Simulation summary

According to DFT (r2SCAN), an O atom (bonded to 1 In and 2 Ga; 3.45 Å from the defect) at an O vacancy (charge +2; the missing O was bonded to 3 In and 1 Ga; nearest metals In at 2.3 Å, In at 2.4 Å, Ga at 2.4 Å, In at 2.5 Å and Ga at 3.7 Å) in amorphous 3:2:1 indium-gallium-zinc oxide (remark: such values missed their lab check; a learned potential made the glass; the sign means little, as η is near 1) has an electric quadrupole coupling constant C_Q of the O-17 nucleus of 3.92 MHz and an asymmetry parameter η of the electric field gradient tensor of 0.90. At the DFT (PBEsol) level, interstitial C next to a vacancy of Ru in Ru (space group P63/mmc) (remark: not checked against measurements) shows a ΔEf relative to the most stable C site of 2.05 eV. According to DFT (PBEsol), the band of the antisymmetric N-H stretch of NH2 bonded to Hf (the lower in wavenumber of 2 such; one mode per cell) at the reacting site after the step N-H* + N-Hf(NH2)3* → (N)2Hf(NH2)2* + NH3 (earlier: HfCl4 binds at N-H and loses Cl as HCl, then NH3 replaces the grafted group's Cl with NH2, releasing HCl (three times)) on β-Si₃N₄(0001) covered with NH₂ (6.0 nm⁻²) and NH (6.0 nm⁻²) (cell area 1.5 nm²) (remark: not checked against measurements; the product may have lower forms) has an out-of-plane IR intensity per cell of 0.0 km/mol. At the PBE0-D3(BJ) on r2SCAN+rVV10 geometries level, the reaction Si-O + H2S → Si-SH + H-O of one molecule with one Si-O bond in HfSiO₄ glass (3 typical bonds, averaged) (remark: the same calculation in r2SCAN+rVV10 missed its lab check on reaction energies; a learned potential made the glass; the search is unsure in glasses with a metal) shows a reaction energy ΔE referenced to the isolated molecule and the bare glass, negative if favorable of 1.24 eV. According to rev-vdW-DF2//r2SCAN+rVV10, the reaction C5H5* → C5H4* + H* (ligand's decomposition on a metal; following CpH → C5H5* + H) on clean Ta(110) (1.23 nm² surface cell) (remark: not checked against measurements) has a reaction energy ΔE of -0.43 eV and a best-site reaction energy to the product, among the sites sampled of -0.71 eV. At the HSE06 on r2SCAN geometries level, an In atom (bonded to 5 O and 1 H; to 5 O without the defect; 1.95 Å from the defect) at an O vacancy holding one H (charge -1; as H on metal; the missing O was bonded to 1 In and 2 Ga; nearest metals Ga at 1.9 Å, In at 2.0 Å, Ga at 2.5 Å, Zn at 2.7 Å and In at 3.1 Å) in amorphous In-Ga-Zn oxide (In:Ga:Zn = 1:2:1) (remark: such values missed their lab check, which had only other elements; a learned potential made the glass; metals trap two of the electrons, and in HSE06 such forms are almost never as stable as charge +1; includes a lasting rearrangement of the glass) shows a C_Q (e²qQ/h) of ¹¹⁵In of -258 MHz. According to HISS, the (V_Si–P_Si) defect complex in 4H-silicon carbide (hk configuration on Si sites, total magnetic moment 2 μ_B for q = -1 and 1 μ_B for q = -2) (remark: such values missed their lab check) has a vertical optical emission energy, conduction band to defect, charge -1 before capture of 0.59 eV, a vertical electron photoionization energy of the defect in charge state -2 of 1.45 eV, a vertical transition energy for radiative hole capture, initial charge state -2 of 2.23 eV and a vertical optical ionization energy, hole to the valence band, initial charge state -1 of 3.09 eV. According to HSE06 on r2SCAN geometries, a Zn atom (neighbours O at 1.94, 1.95, 2.02 and 2.06 Å; nearest metal Ga at 3.03 Å; 3.72 Å from the defect) at an O vacancy holding one H (charge 0; as H on metal; the missing O was bonded to 4 In; nearest metals In at 2.2 Å, In at 2.3 Å, In at 2.6 Å, In at 2.7 Å and Ga at 3.6 Å) in low-density a-InGaZnO₄ (ρ = 5.53 g/cm³) (remark: a learned potential made the glass; this form is never the stable one in HSE06) has a s contribution to the local spin moment in the PAW sphere of 0.003 electrons, an on-site p spin magnetisation within the PAW radius of 0.003 electrons and a local d spin magnetization in the PAW sphere of 0.002 electrons. At the r2SCAN-D4/SMD//B3LYP-D4 with no outer waters level, the aqueous conversion of [Ba(C2O4)(H2O)8] (tricapped trigonal prismatic, singlet, ligand bound by 1 carboxyl O) to [Ba(C2O4)(H2O)5] (pentagonal bipyramidal, singlet, ligand bound by 2 carboxyl O) (balanced by liquid water; ligand, in any protonation state: oxalate) (remark: not checked against measurements) shows a standard Gibbs energy change (ΔG°, 25 °C) of -4.2 kJ/mol. At the harmonic transition-state theory on optB88-vdW//rev-vdW-DF2 level, decomposition of adsorbed CH₃CH(CH₃)NC(C)NCH(CH₃)CH₃ to adsorbed CH₃CH(CH₃)NCC and adsorbed CH₃CH(CH₃)N on Co/Si-terminated CoSi₂(110) (remark: the same calculation in rev-vdW-DF2 missed its lab check on barriers) shows a log₁₀ of the forward rate constant kf (s⁻¹) at 200 °C of 6.5, a log₁₀ of the forward rate constant kf (s⁻¹) at 300 °C of 7.7, a log₁₀ of the forward rate constant kf (s⁻¹) at 400 °C of 8.6 and a log10(k_rev/s⁻¹) at 300 °C, per site at unit coverages of 6.2. According to PBEsol ΔSCF on r2SCAN+rVV10 geometries, a surface Pt atom (bonded to 9 Pt, and to W of the adsorbate; 0.3 Å above the adsorbate-free surface's top heavy atom) beside the adsorbed product of the step WF6 → WF5* + F* on clean Pt(111) (areal coverage of 0.94 per square nanometer) (remark: its lab check passed, but had no case like this; the program warned about the relaxation's electronic state; the product may have lower forms) has a Pt 4f7/2 core-level binding energy relative to EF (calibrated against one experimental peak) of 71.68 eV and a Pt 4f7/2 chemical shift referenced to the substrate's own Pt 4f7/2 line of 0.62 eV. According to r2SCAN+rVV10, the reaction Nb-O + H2S → Nb-SH + H-O of one molecule with one Nb-O bond in amorphous Nb2O5 (at one 1.83 Å bond picked for a low product, with the attacked Nb bonded to 5 O, and the leaving O to 2 Nb at an angle of 109° to the bond, at the transition state) (remark: a learned potential made the glass; the attacked bond doesn't fully break) has a Bader atomic charge Q of the attacked niobium centre of 2.73 e, a Bader effective charge of the departing O atom of -1.16 e, a net atomic charge of the molecule's S from Bader analysis of -0.31 e and a transferred-H Bader charge of 0.37 e. According to DFT (r2SCAN), a free-standing 1.19 nm thick (111) film of silver (space group Fm3̄m, No. 225) (5 atomic planes, ordered array of 6.9 O adatoms per nm² on the upper surface) (remark: magnetic here, unlike the bulk, perhaps spuriously) has a max. site magnetic moment of 0.40 μ_B, a lowest signed atom-resolved magnetic moment (positive along the largest moment) of 0.00 μ_B and a net total of the atom-resolved magnetic moments (11-atom cell) of 0.53 μ_B. At the hybrid DFT (HSE06) level, the (V_As–Se_As) defect complex in zinc-blende gallium arsenide (total magnetic moment 1 μB for q = -1 and 0 μB for q = -2, metastable configuration at q = -1) (remark: one charge is never the lowest (negative U); the same atoms are lower as another defect; it has rearranged away from the named sites) shows a (1−/2−) charge transition level above the VBM of 0.61 eV and a (1−/2−) charge transition level below the CBM of 0.73 eV. At the r2SCAN+rVV10 level, HF-covered rutile SnO₂(110) (7.0 HF/nm², initially bare) (1.29 nm² surface cell) (remark: sensitive to the slab's thickness) shows a back-bond scission count per cell of 0. According to PBEsol on r2SCAN+rVV10 geometries, a shorted metal-ferroelectric-metal structure of Pca2_1 ZrO₂(001) with Ti-terminated TiN(111) as top and bottom electrodes (8 cation planes thick, rock-salt TiN strained to fit the film, abrupt single-domain model, polarization counted from cubic fluorite, with 1/2 H added for each outermost cation at its top interface, at the bottom electrode) (remark: the same calculation in r2SCAN+rVV10 missed its lab check; a band edge is near the Fermi level in r2SCAN+rVV10, so carriers may spill into the film; electrons in the film probably pin an interface's barrier; includes any change in the interface's bonding) has a change in electron Schottky barrier height on polarization reversal (P away from minus toward the electrode) of 0.51 eV. At the HISS level, substitutional N on the O site plus added F near the a-SiO₂/a-InGaZnO₄ heterointerface (interface model 2) (3.5 angstroms inside the InGaZnO₄ (amorphous) from interface 1) (remark: one site in one model; its depth differs with its charge; not checked against measurements) shows a detachment energy of fluorine as a free atom, with the charge state staying at -1 of 2.53 eV and an Eb(F) at EF = EC of a-InGaZnO₄ (vs. free F atom, Eb > 0 means bound) of 4.11 eV. According to r2SCAN+rVV10, a top Hf atom (originally bonded to 4 O and 3 Cl) carrying 3 acnac (the surface has 3 Cl fewer; acnac = 4-iminopent-2-en-2-olate) on chlorinated monoclinic HfO2(-111), with 9.2 Cl per nm² (1.31 nm² cell) (remark: includes the strain of a crowded layer) has a Bader charge on Hf of 2.71 e, a summed ligand Bader charge of -1.86 e, an outward displacement of the Hf atom of 2.85 angstrom, a minimum Hf-surface bond length of 2.10 angstrom and a CN of Hf to the surface (remaining bonds, excluding ligands) of 2. At the r2SCAN+rVV10 level, a Si dangling bond (backed by two N and one O) near the interface of Si2N2O on Si(001) (3.4 Å into the amorphous Si2N2O from interface 2, total charge 0, reaction: Si• + HF → Si-F + H) (remark: one path at one site in one model; the released atom ends up bonded, not free; an end point may not be fully relaxed; not checked against measurements) shows a final-state energy relative to the isolated neutral dangling bond and gas-phase HF of -1.20 eV. At the DFT (r2SCAN) level, an O atom (bonded to 2 Ga and 2 Zn; 3.27 Å from the defect) at an O vacancy with one H 3.9 Å away (charge -1; as H on metal; the missing O was bonded to 2 Ga and 1 Zn; the metals nearest to the vacant site are Zn at 1.2 Å, Ga at 1.8 Å, Ga at 2.2 Å, Zn at 3.1 Å and Zn at 3.6 Å) in amorphous 1:3:2 indium-gallium-zinc oxide (remark: such values missed their lab check; a learned potential made the glass; metals trap two of the electrons, and in HSE06 such forms are almost never as stable as charge +1; includes a lasting rearrangement of the glass) shows an electric quadrupole coupling constant C_Q of the O-17 nucleus of 2.28 MHz and an asymmetry parameter η of the electric field gradient tensor of 0.78. At the r2SCAN on HSE06 geometries level, a Pb_Ga center in beta-gallium oxide (charge 0, spin 1/2, on the Ga site with 6 O at a mean 2.00 Å, about Cs symmetry, nucleus: O with 3 Ga at 1.86 to 2.07 Å and 1 Pb at 2.34 Å, 2.34 Å from the atom with the most spin, mean of 2 alike) (remark: this charge is never the stable one) shows a ¹⁷O nuclear quadrupole coupling e²Qq/h of -2.53 MHz and an atomic spin population (Voronoi partitioning) of 0.070 electrons. At the ωB97M-V//r2SCAN+rVV10 level, the ligand transfer F* + SiHCl(CH3)2 → H* + SiFCl(CH3)2, which hands H to a top Hf atom (originally bonded to 6 F) on glassy HfF₄ (1.39 nm² surface cell) (remark: not checked against measurements; one site of one small amorphous model) shows a pre-reaction adsorption energy, negative for a bound state of -0.88 eV, an energy of reaction between the separated reactants and the separated products of 0.79 eV, a reaction energy from the separated reactants to the adsorbed products, before desorption of 0.03 eV and a product desorption energy of 0.76 eV. According to DFT (r2SCAN), the C54 TiSi₂(001)/3C-SiC(111) (Si-terminated) coincidence interface with Mg at a substitutional Ti site (one solute atom per 0.59 nm², matched at 3:7 surface cells, rotated by 10.7°, SiC strained by 1.6% and 1%, with a the shortest axis and c the longest) (remark: not checked against measurements; an idealized interface, with no sites tried inside the SiC) has a minimum segregation energy over all sites, relative to a substitutional site in bulk TiSi₂ (negative if bound) of -1.28 eV. According to optB86b-vdW on r2SCAN geometries, a Ca_Si center in titanium disilicide (space group Cmcm, No. 63) (lowest of the nonequivalent sites, elemental-reference or zero-vacancy-energy bounds for the rich limits, equilibrium with other compounds disregarded) (remark: not checked against measurements) has a solution energy of Ca under Ti-rich conditions, relative to bulk Ca of 1.55 eV and a solution energy of Ca under Si-rich conditions, relative to bulk Ca of 2.39 eV.